Computed values

We ran ωB97M-V/SMD//B3LYP-D4 on the second intermediate in the aqueous oxidation of the Si-P bond of SiH2(OH)-PH2 (a cluster model of phosphorus-doped silicon) by H2SO5 (3 further explicit waters, etchant at 1 mol/L, its parts already together, multistep oxidation; at this point: with the bond whole after the oxidant has split) and found that its Si-P Wiberg bond order (bond to the leaving group) is 0.81, its intrinsic atomic orbital charge on the central Si is 1.01 e and its intrinsic atomic orbital charge on the leaving P is 0.97 e.